interfacial Mo in the Cu(111)/Ta-TaN(0001) coincidence interface (Ta-terminated TaN, WC structure type), most stable site, one solute atom per 0.66 nm², matched at 4:3 surface cells, rotated by 30°, TaN strained by -0.6% and -0.6%
functional: r2SCAN
remark: an idealized interface, with no sites tried inside the TaN
shortest Mo-Cu distance from the solute: 2.46 Å
shortest Mo-Ta distance from the solute: 2.52 Å
Bader charge of the Mo solute: 0.20 e
Hirshfeld magnetic moment of the Mo solute: 0.00 μB
Voronoi volume of the Mo solute: 13.4 Å³